Computed values

Compound	Space group	Theory	Electron effective mass me* (3° off the b-axis) [mₑ]	me* (20° from [10−1]) [mₑ]
LiTl2VBr6	P-1	r2SCAN+U+rVV10	3.8	22